Simulation summary

beta-SiC, complex formed by B replacing C and Al replacing Si, 3C polytype, charge -1, spin 1/2, about C3v symmetry, nucleus: Al with 3 C at 1.96 Å and 1 B at 2.13 Å, part of the defect, 2.13 Å from the atom with the most spin; HSE06; ²⁷Al quadrupolar coupling constant: 11.2 MHz; asymmetry of the EFG tensor: 0.00; ∫(ρ↑ − ρ↓) dV over the atom's Voronoi cell: 0.150 electrons; Ns↑ − Ns↓ in the atom's PAW sphere: 0.010 electrons; atomic p spin population ρp (PAW sphere): 0.070 electrons; integrated d spin density inside the atomic PAW sphere: 0.015 electrons
BH3* → BH2* + H* on Rh(111) precovered with 1.3 hfac nm⁻², 1.57 nm² cell, hfac: hexafluoroacetylacetonate; harmonic transition-state theory on r2SCAN+rVV10//rev-vdW-DF2 (remark: the same calculation in rev-vdW-DF2 missed its lab check on clean surfaces' barriers; any barrier to entering the layer is left out; the slab's lower magnetic state isn't used); common logarithm of the reaction probability per surface collision from the gas phase at 300 °C, layer blocking not included: 0.0
pristine (101) facet of anatase TiO2, O atom (bonded to H and C, and to Ti of the surface; donating an H bond to O) of intact adsorbed iPrOH, coverage 0.86 per nm²; r2SCAN ΔSCF on r2SCAN+rVV10 geometries (remark: not checked against measurements); O 1s CLS relative to the O bonded to H and C in gas-phase isopropanol (iPrOH): 0.16 eV; initial-state part of the O 1s shift (relative to O bonded to H and C in gaseous iPrOH): 2.02 eV; final-state (screening) part of the O 1s shift (relative to O bonded to H and C in gaseous iPrOH): -1.86 eV
a free-standing (001) film of 6 cation layers cut from polar orthorhombic (Pca21) ZrO2, polar axis c, 1×2 cell, with 2 × (OH⁻ added on the positive face and H⁺ added on the negative face), doped with 1 Be for Zr and 1 O vacancy per 53 Å² cell, dopants in the outermost cation layer at the polarization's positive face; r2SCAN on r2SCAN+rVV10 geometries (remark: not checked against measurements; includes a lasting rearrangement of the host); doping energy per Be atom, wurtzite BeO source and m-ZrO2 sink: 0.808 eV per Be
clean MgO(100) surface, C atom (bonded to 2 H, C and Al; one of 3 alike) of intact adsorbed AlEt3, coverage 0.71 per nm²; HSE06 ΔSCF on r2SCAN+rVV10 geometries (remark: its lab check passed, but had no case like this); BE(C 1s) relative to E_vac of the surface prior to adsorption (single-line experimental calibration): 287.69 eV
(0001)-oriented β-Si3N4 with 6.0 NH2 and 6.0 NH surface species per nm², band of the N-H stretch of weakly hydrogen-bonded NH bonded to two Si (one mode per cell) at the reacting site after the step N-H* + HfCl4 → N-HfCl3* + HCl, 1.5 nm² cell; r2SCAN+rVV10 (remark: such values missed their lab check in r2SCAN+rVV10; the product may have lower forms); harmonic frequency ω: 3493 cm-1; harmonic band position after H → D exchange: 2553 cm-1
Ge(110)-H surface (one H on each top Ge atom) at an adsorbed HCl coverage of 2.2 per nm², reaction HCl(g) → HCl(surface, split or whole), 1.36 nm² cell; HSE06//r2SCAN+rVV10 (remark: r2SCAN+rVV10 missed its lab check on metals; a rebuilt layer, which a real surface needn't reach); mean energy of reaction for building up this coverage from zero: -0.14 eV; coverage-averaged reaction energy, 1.5 nm⁻² → this coverage: -0.28 eV
O_i in the interfacial region of HfO2 on Si(001), 0.6 Å into the Si from interface 2, the lower (001) face of Si against HfO2, bonded to 2 Si at charge 0, bonded to 1 Hf + 1 Si at charge -2; TASK (remark: one site in one model; one charge is only metastable; its rebonding leaves an atom further out short of a bond; its depth differs with its charge; the same calculation in HSE06 missed its lab check); 0/-2 trap level above the silicon valence band edge: 1.26 eV
gaseous Hf2(C8H14NO2)2(OiPr)6 in the saturated vapor over solid Hf2(C8H14NO2)2(OiPr)6 (C8H14NO2 has SMILES COCCN=C(C)C=C(C)[O-]), molecular crystal, space group P-1, 1 formula unit per primitive cell, hypothetical packing copied from the Zr analogue; rev-vdW-DF2 (remark: this method missed its lab check on differences between like compounds; melting and decomposition are ignored; this method overstates metal-organics' vapor pressures, on average over tenfold; this functional's sublimation energies depend on the pseudopotentials); gas-phase mole fraction at the 1 Torr saturation temperature: 0.0059
Ti at the Σ9 (114)[1-10] symmetric tilt boundary in body-centred cubic W, 1.17 solute atoms per nm²; r²SCAN (remark: this method missed its lab check); E_seg at the most stable site (reference: most stable site in bulk W, negative = bound): -0.48 eV
Al on Si's site near the interface of Si3N4 on the polar faces of Al0.25Ga0.75N, 2.6 Å into the amorphous Si3N4 from interface 1, the metal face, (0001), of Al0.25Ga0.75N against Si3N4, at a site bonded to 4 N; r²SCAN (remark: one site in one model; one charge is only metastable; the glass itself may hold the carrier; the defect moves or rebonds away from this site; the same calculation in HSE06 missed its lab check); thermodynamic charge-state transition energy (0/-1) from the valence band top of Al0.25Ga0.75N: 0.47 eV
Pd2Si in #189, Ge diffusion via vacancies, on Pd's site, paired with a vacancy of Pd; optB86b-vdW on r2SCAN geometries (remark: the same calculation in r2SCAN missed its lab check); Ea for diffusion at constant cv: 0.76 eV